| Compound | Symmetry | Functional | Result |
|---|---|---|---|
| InP2S6 | R3 | r²SCAN+rVV10 | ρλ along the worst axis 184 ×10⁻¹⁶ Ω m²; charge-current spin polarization Pj -77 % |
| InAu4Ba2Ge3 | P-4m2 | r2SCAN meta-GGA | volume per atom 23.6 A^3/atom |
| ZnMnLa2As2O2 | P-4m2 | r2SCAN meta-GGA | hole eff. mass (ab plane) 0.88 mₑ; hole effective mass along the c axis 15 mₑ |
| LuNaP2Se6 | P-31c | r²SCAN+rVV10 | splitting of the top two valence bands 0.00 eV |
| Mo5V4Hf | P4/mmm | r2SCAN meta-GGA | CIELAB lightness L* 82; CIELAB a* -1; color parameter b* 3; CIELAB chroma 4 |
| MgZrAu6 | C2/m | r2SCAN meta-GGA | absolute value of the nuclear quadrupole coupling constant of zirconium 10.8 MHz; highest nuclear quadrupole resonance frequency of zirconium 2.88 MHz |
| Sn2Zn2KRb3 | Pm | r2SCAN meta-GGA | avg. Bader vol. (Rb) 33.6 Å3; avg. Bader vol. (K) 27.0 Å3; avg. Bader vol. (Zn) 33.6 Å3; avg. Bader vol. (Sn) 56.6 Å3 |
| C8H8EuNO9 | P-1 | r²SCAN+rVV10 | fully spin-polarised energy range at the top of the valence band 0.05 eV; spin splitting between the conduction band edges 2.88 eV |